Computed values

HSE06 on r2SCAN geometries run on a-InGaO (In:Ga = 1:5), O atom (bonded to 3 Ga; 2.93 Å from the defect) at an O vacancy holding two H (charge +2; as one H on metal and a hydroxyl; the missing O was bonded to 1 In and 2 Ga; nearest metals Ga at 1.8 Å, Ga at 1.9 Å, In at 2.5 Å, Ga at 3.2 Å and Ga at 3.6 Å) (remark: such values missed their lab check; a learned potential made the glass) finished: ¹⁷O QCC (C_Q) = 6.05 MHz
r2SCAN+rVV10 run on wurtzite ZnO(0001) film sandwiched between N-terminated ZrN(111) electrodes under short-circuit conditions, thickness: 8 cation planes, electrodes: ZrN (B1) strained to the film, model: abrupt single-domain, plane numbering: along P (remark: not checked against measurements) finished: average atoms-in-molecules (AIM) charge per cation in cation layer 7 = 1.27 e, average atoms-in-molecules (AIM) charge per cation in cation layer 8 = 1.25 e
r2SCAN on HSE06 geometries run on MgO (magnesia), N_O-Na_Mg associate, charge 0, spin 1, about C2v symmetry, nucleus: O with 6 Mg at 2.09 to 2.13 Å, 2.92 Å from the atom with the most spin, mean of 4 alike finished: eQV_zz/h at the ¹⁷O nucleus = 0.56 MHz, spin-up minus spin-down electron count in the atom's Voronoi cell = 0.040 electrons
DD-RSH-CAM run on 1T-hafnium disulphide, point defect Re_Hf finished: ZPL energy for hole capture by the -1 charge state = 1.74 eV, E_rel (h⁺ capture at q = -1) = 0.38 eV, average phonon energy for hole capture in charge state -1 = 26 meV, lower bound on the HR factor for hole capture at charge -1 = 14.4, classical NMP hole-capture barrier (initial charge state -1) = 1.22 eV, PL peak position for radiative hole capture by the -1 charge state = 1.36 eV
RPBE run on Ag/Cu(111) (single adatom, 3% biaxial tensile strain) (remark: not checked against measurements) finished: activation energy for adatom hopping along the easiest direction = 0.044 eV
DFT (r2SCAN) run on hexagonal MoP (molybdenum phosphide) (No. 187), vacancy-mediated Zr diffusion, at a Mo lattice site with a paired Mo vacancy, rich limits bounded by the pure elements or by spontaneously forming vacancies, no competing compounds included (remark: this method missed its lab check; a structure wasn't relaxed in its final electronic state; diffusion in real samples may be far faster) finished: Mo-rich activation energy for diffusion via equilibrium vacancies = 6.28 eV, P-rich activation energy for diffusion via equilibrium vacancies = 4.87 eV
PBEsol on HSE06 geometries run on diamond cubic Si (Fd-3m), Zn on Si's site next to interstitial Li, charge 0, spin 1/2, about C1 symmetry, nucleus: Si with 4 Si at 2.36 to 2.37 Å, 3.82 Å from the atom with the most spin (remark: probably depends on the cell's size) finished: spin-up minus spin-down electron count in the atom's Voronoi cell = 0.025 electrons
DFT (r2SCAN) run on baddeleyite-type hafnia, point defect Fe_i, overall spin moment 2 μB when the defect charge is 0, 1 μB when it is -1 (remark: such barriers missed their lab check, and real ones can be far lower) finished: electron capture barrier E_b (classical, CCD, initial charge state q = 0) = 0.06 eV
ωB97X-D3(BJ) run on the gas-phase oxidative addition Ir(hfac)(CO)2 + SiH2Cl2 → Ir(SiH2Cl)(hfac)Cl(CO)2, hfac: hexafluoroacetylacetonate finished: Hirshfeld charge of Ir in the first reactant = 0.10 e, second reactant's reacting Si–Cl bond length = 2.04 angstrom, BO_Mayer(Si–Cl) of the reacting bond in reactant 2 = 1.18, Hirshfeld charge at the Si center of the second reactant = 0.35 e
r2SCAN+rVV10 run on HfO2:Gd (6.25 cat%) in the monoclinic P21/c phase with compensating V_O on 1.56% of sites, ε_xx = ε_yy = -1% referred to the polar phase's (111) plane, this phase's own lowest-energy orientation, one SQS realization, Hf30Gd2O63 (remark: the monoclinic phase is strongly distorted) finished: mean bond length of gadolinium atoms = 2.313 angstrom
HSE06-D3(BJ)//r2SCAN+rVV10 run on Cl-covered Si0.5Ge0.5(100) surface (2×1, 1 Cl on each dimer atom), etch step H(g) → H (on the site's neighbour Si), with the surface's Ge-Si parted (the first reaction of H• near the Ge-Si back bond of (*Si)2(*SiCl)GeCl), near the site: one Si that starts bonded to Si at 2.34, Ge at 2.39, Ge at 2.40 and Ge at 2.40 Å, 1.22 nm² cell (remark: its k-points omit Γ, so the gap may be too wide; one random arrangement of the alloy; the saddle may be that of another motion) finished: computed thin-slab bandgap (transition state, surface states included) = 1.89 eV
HSE06 on r2SCAN geometries run on a-InZnO (In:Zn = 2:1), O atom (bonded to 4 In and 1 Zn at 2.08 to 2.42 Å), quenched, defect-free, sample ID 5 (remark: such values missed their lab check; a learned potential made the glass) finished: ¹⁷O QCC (C_Q) = 2.64 MHz
DFT (r2SCAN) run on a-GaZnO (Ga:Zn = 1:1), O atom (bonded to 1 Ga and 3 Zn; 3.93 Å from the defect) at interstitial H (charge -1; as a hydroxyl; nearest metals Zn at 2.6 Å, Ga at 2.6 Å, Zn at 2.7 Å, Zn at 2.8 Å and Ga at 2.9 Å) (remark: not checked against measurements; a learned potential made the glass; metals trap two of the electrons; without the cell's charged background, about 0.2 eV higher per unit of positive charge; with the core hole its sign may differ) finished: O 1s XPS binding energy shift (initial-state approximation) referenced to the mean of all O sites in the defect-free film = 0.28 eV, O 1s binding energy shift in the initial-state approximation, relative to the same atom without the defect = -0.03 eV
ωB97M-V/SMD//B3LYP-D4 with 12 explicit outer waters run on the aqueous equilibrium [Sn(C6H5O2)(H2O)2]⁺ ⇌ [Sn(C6H4O2)(H2O)2] + H⁺, ligand, in any protonation state: catecholate (remark: this method missed its lab check; the method's mean absolute error on like measurements is 1.6 log units) finished: pK_a at 25 °C = 1.9, standard reaction free energy ΔG° at 25 °C = 11.1 kJ/mol
hybrid DFT (HSE06) run on Ge (germanium), point defect Mn_i, at the measured lattice, charge +1, spin 2, about C3v symmetry, nucleus: Ge with 4 Ge at 2.45 to 2.51 Å and 1 Mn at 2.86 Å, 2.86 Å from the atom with the most spin, mean of 3 alike (remark: the isotropic part lacks core polarization) finished: ⁷³Ge Fermi contact hyperfine interaction = -3.06 MHz, ⁷³Ge dipolar hyperfine constant T (A∥ = a_iso + 2T) = -0.58 MHz
DFT (r2SCAN) run on amorphous Ga-Zn oxide (Ga:Zn = 2:1), Zn atom (bonded to 4 O; 3.43 Å from the defect) at an O vacancy (charge 0; the missing O was bonded to 3 Ga; nearest metals Ga at 1.6 Å, Ga at 1.7 Å, Zn at 3.4 Å, Zn at 3.4 Å and Ga at 3.5 Å) (remark: such values missed their lab check; a learned potential made the glass; includes a lasting rearrangement of the glass) finished: nuclear quadrupole coupling constant C_Q of ⁶⁷Zn = -14.8 MHz, asymmetry η_Q of the quadrupole coupling tensor = 0.28